Computed values

EAM (force field) predicts that CuPd2Pt (space group #123) (remark: without LO-TO splitting) has a highest Γ-point phonon frequency of 224 1/cm.
PET-MAD-S 1.6 (machine-learned potential) predicts that ordered SnS0.2Te0.8 (space group #44) has an average volume per atom of 32 Å3/atom.
MACE-MPA-0 (machine-learned potential) gives YbLa2O4I (space group P4/mmm) an average volume per atom of 20 Å3/atom.
DFT-r2SCAN gives FeGe2Y (space group #63) a formation energy of -0.4 eV/atom.